Simulation summary

With transition-state theory on HSE06-D3(BJ)//r²SCAN+rVV10, we obtain for tetrakis(dimethylamido)hafnium adsorbed on a full inhibitor layer of 1,3-diisopropylimidazol-2-ylidene (bound by IiPr + H* → C9H17N2*; 0.7 per nm²) on amorphous SiO<sub>2</sub> film surface with an areal OH density of 4.1/nm² (1.45 nm² surface unit cell, gas-phase pressure of 10 Pa) (remark: not checked against measurements; one patch of a glass that a learned potential made; the slab has a lower form; with estimated vibrations) a common logarithm of the fraction of sites occupied by the intact molecule at equilibrium at 250 °C, disregarding reactions of -5.8.
Calculations on tetrakis(ethylmethylamido)hafnium adsorbed on a full inhibitor layer of aniline (bound by aniline → C6H6N* + ½ H2; 1.9 per nm²) on clean ruthenium (0001) surface (1.57 nm² surface unit cell, gas-phase pressure of 10 Pa) with transition-state theory on optB88-vdW//r²SCAN+rVV10 (remark: not checked against measurements; with estimated vibrations) yield a common logarithm of the fraction of sites occupied by the intact molecule at equilibrium at 250 °C, disregarding reactions of -4.3.
Calculations on bis(ethylbenzene)molybdenum adsorbed on a full inhibitor layer of (dimethylamino)trimethylsilane (bound by SiMe3(NMe2) → SiC5H14N* + ½ H2; 2.0 per nm²), less one molecule per cell, on clean tungsten (110) surface (1.48 nm² surface unit cell, gas-phase pressure of 10 Pa) with transition-state theory on optB88-vdW//r²SCAN+rVV10 (remark: not checked against measurements; a structure isn't fully relaxed; with estimated vibrations) yield a common logarithm of the fraction of sites occupied by the intact molecule at equilibrium at 250 °C, disregarding reactions of 0.0.
With transition-state theory on rev-vdW-DF2//r²SCAN+rVV10, we obtain for bis(ethylbenzene)molybdenum adsorbed on a full inhibitor layer of 3-hexyne (bound by hexyne → C6H9* + ½ H2; 3.3 per nm²), less one molecule per cell, on bare Mo(110) (1.54 nm² cell, gas at 10 Pa) (remark: not checked against measurements; a structure isn't fully relaxed; with estimated vibrations) a common logarithm of the fraction of sites occupied by the intact molecule at equilibrium at 250 °C, disregarding reactions of -8.2.
Calculations on MoO2Cl2 adsorbed on a full inhibitor layer of 1-hexyne (bound by BuCCH → C6H9* + ½ H2; 5.6 per nm²), less one molecule per cell, on bare TiN(100) (1.78 nm² cell, gas at 10 Pa) with transition-state theory on r²SCAN+rVV10 (remark: not checked against measurements; it binds more strongly between the inhibitors; with estimated vibrations) yield a common logarithm of the fraction of sites occupied by the intact molecule at equilibrium at 400 °C, disregarding reactions of -8.2.
With transition-state theory on ωB97M-V//r²SCAN+rVV10, we obtain for tricarbonyl(trimethylenemethane)ruthenium adsorbed on a full inhibitor layer of butanal (bound by butanal + H* → C4H9O*; 3.0 per nm²) on hydroxylated m-ZrO<sub>2</sub>(-111), bridging OH coverage 4.5 nm⁻² (1.33 nm² surface unit cell, gas-phase pressure of 10 Pa) (remark: not checked against measurements; with estimated vibrations) a common logarithm of the fraction of sites occupied by the intact molecule at equilibrium at 250 °C, disregarding reactions of -8.0.
With transition-state theory on ωB97M-V//r²SCAN+rVV10, we obtain for tricarbonyl(cycloheptatriene)molybdenum adsorbed on a full inhibitor layer of acetic acid (bound by AcOH + NH2* → C2H3O2* + NH3; 4.3 per nm²) on a-Si<sub>3</sub>N<sub>4</sub> surface bearing 4.3 NH<sub>2</sub> groups and 4.3 NH groups per nm² (1.16 nm² surface unit cell, gas-phase pressure of 10 Pa) (remark: not checked against measurements; one patch of a glass that a learned potential made; the slab has a lower form; with estimated vibrations) a common logarithm of the fraction of sites occupied by the intact molecule at equilibrium at 250 °C, disregarding reactions of -5.6.
Calculations on acetic acid adsorbed on clean copper (111) surface (0.88 nm² surface unit cell, gas-phase pressure of 10 Pa) with transition-state theory on r²SCAN+rVV10 yield a common logarithm of the fraction of sites occupied by the intact molecule at equilibrium at 250 °C, disregarding reactions of -5.9.
Calculations on PH3 adsorbed on amorphous Al<sub>2</sub>O<sub>3</sub> film surface with an areal OH density of 7.2/nm² (1.11 nm² surface unit cell, gas-phase pressure of 10 Pa) with transition-state theory on ωB97M-V//r²SCAN+rVV10 (remark: not checked against measurements; includes a surface proton's move; one patch of a glass that a learned potential made; the slab has a lower form) yield a common logarithm of the fraction of sites occupied by the intact molecule at equilibrium at 250 °C, disregarding reactions of -6.7.